With DFT-HSE06, we obtain for CaMg4Pd2 (space group P42/mnm) a density of states within about 0.4 eV of the Fermi level of 0.360 states/eV per atom.
With PBEsol+U, we obtain for Sr3Ti2AlO9 (space group P-3m1) a density of states within about 0.4 eV of the Fermi level of 0.368 states/eV per atom.
Calculations on As_Se (site 3 of 3) in Mo3NbS2Se6 (space group P-6m2, #187) (1/18 substitution) with HSE06+D3(BJ) yield a density of states within about 0.4 eV of the Fermi level of 0.259 states/eV per atom.
Calculations on In_i (q = 0) in In8CoCa2 (space group P4/mmm, #123) (33-atom host supercell) with DFT-HSE06 yield a density of states within about 0.4 eV of the Fermi level of 0.376 states/eV per atom.
With DFT-r2SCAN, we obtain for BiPd6Sc (space group P4/mmm, #123) a density of states within about 0.4 eV of the Fermi level of 0.382 states/eV per atom.
Calculations on Pd2CoFeAsP (space group I2_12_12_1, #24) with OFR2 yield a density of states within about 0.4 eV of the Fermi level of 0.719 states/eV per atom.
With vdW-DF2, we obtain for W2MoCrN4 (space group P-62m) a density of states within about 0.4 eV of the Fermi level of 0.534 states/eV per atom, a spin polarisation near the Fermi level of 3.60 % and a largest spin moment on one atom of 0.320 μB.
Calculations on ZrHf3O (space group Pm-3m, #221) with TM yield a density of states within about 0.4 eV of the Fermi level of 0.744 states/eV per atom.
With DFT-r2SCAN, we obtain for Pt_Ni (next to 4 Ni and 8 Zn) in Zn3Ni4Fe (space group P4/mmm, #123) (x_Pt = 25%) a density of states within about 0.4 eV of the Fermi level of 0.449 states/eV per atom, a spin polarisation near the Fermi level of -34.66 %, a net spin moment of the cell of 3.989 μB and a largest spin moment on one atom of 3.107 μB.
Calculations on NbHf2VC4 (space group P-1, #2) with MGGAC yield a density of states within about 0.4 eV of the Fermi level of 0.367 states/eV per atom.
With DFT (LDA), we obtain for Sn2Al3CoLa3 (space group P31m, #157) (remark: doubtful: the average over energy may be far from the value at the Fermi level itself, and can even change the other way) a density of states within about 0.4 eV of the Fermi level of 0.589 states/eV per atom.
Calculations on I_Te (site 1 of 4) in Hf3S2Te4 (space group P3m1, #156) (1/16 substitution) with r2SCAN+SOC yield a density of states within about 0.4 eV of the Fermi level of 0.252 states/eV per atom.
Calculations on V_Ba (q = 0) (next to 7 Ag) in CuAg3Ba4 (space group Pmm2, #25) (32-atom host supercell) with DFT-PBEsol yield a density of states within about 0.4 eV of the Fermi level of 0.732 states/eV per atom.
With HSEsol, we obtain for 211 MAX phase AlTa2C a density of states within about 0.4 eV of the Fermi level of 0.262 states/eV per atom.
Calculations on Zn_Cu in Cu2SrO3 (space group Cmmm, #65) (1/12 substitution) with DFT-HSE06 yield a density of states within about 0.4 eV of the Fermi level of 0.221 states/eV per atom.
Calculations on Zn10Cu2Zr (space group P-1, #2) with SOGGA yield a density of states within about 0.4 eV of the Fermi level of 0.289 states/eV per atom.
With DFT-HSE06, we obtain for O_C in rock-salt thorium monocarbide (1/16 substitution) a density of states within about 0.4 eV of the Fermi level of 0.244 states/eV per atom.
With DFT (LDA), we obtain for La_i (q = 0) in ZrLa6O12 (space group R-3, #148) (38-atom host supercell) a density of states within about 0.4 eV of the Fermi level of 0.705 states/eV per atom.
Calculations on As substituting for S (next to 1 Mo and 2 W) in SnW2MoS8 (space group Pmm2) (1 in 16) with HSEsol yield a density of states within about 0.4 eV of the Fermi level of 0.220 states/eV per atom.
With HSE03, we obtain for Ni substituting for W (6-fold site) in W2As3 (space group C2/m) (1 in 12) a density of states within about 0.4 eV of the Fermi level of 0.306 states/eV per atom.
Calculations on SnGe11 (space group R3, #146) with DFT-HSE06 yield a density of states within about 0.4 eV of the Fermi level of 0.017 states/eV per atom.
Calculations on V_C (q = 0) (site 3 of 3) in Ti3Ta5C8 (space group C222, #21) (32-atom host supercell) with OFR2 yield a density of states within about 0.4 eV of the Fermi level of 0.302 states/eV per atom.
Calculations on ZnCu2Pd9 (space group P4/mmm, #123) with r2SCAN+rVV10 yield a density of states within about 0.4 eV of the Fermi level of 0.846 states/eV per atom.
Calculations on In6As5Sb (space group P-1) with HSEsol yield a density of states within about 0.4 eV of the Fermi level of 0.407 states/eV per atom.